{"formula": "(100)-oriented Zn₂CdMg₂Se₅ surface", "sg": "Imm2", "case": "8.2 Å film", "xc": "r2SCAN", "conduction band minimum below the vacuum level [eV]": 3.57}
{"formula": "(010)-oriented Hg₃S₂Se surface", "sg": "Cc", "case": "19.0 Å film", "xc": "r2SCAN", "conduction band minimum below the vacuum level [eV]": 5.28}
{"formula": "WC-type ZrSe", "sg": "P-6m2", "case": "(11-20) surface, 21.2 Å film", "xc": "MS-PBEl", "conduction band minimum below the vacuum level [eV]": 3.13}
{"formula": "(100)-oriented Sn₂Zn₂GeO₈ surface", "sg": "C2/m", "case": "15.6 Å film", "xc": "HSE06@PBE", "conduction band minimum below the vacuum level [eV]": 5.19}
{"formula": "(001)-oriented wolframite-type ferrous molybdate surface", "case": "4.9 Å film", "xc": "HSE06", "conduction band minimum below the vacuum level [eV]": 4.14}
{"formula": "(001)-oriented K₂RbH₂F surface", "sg": "I4/mmm", "case": "8.4 Å film", "xc": "HLE17", "conduction band minimum below the vacuum level [eV]": 0.89}
{"formula": "AmOCl (americium(III) oxychloride)", "sg": "P4/nmm", "case": "(100)-oriented surface, 5.9 Å film", "xc": "PBEsol+U", "conduction band minimum below the vacuum level [eV]": 3.53}
{"formula": "CsHgBrI2", "sg": "P21/m", "case": "(100) surface, 7.8 Å film", "xc": "HSE06", "conduction band minimum below the vacuum level [eV]": 2.92}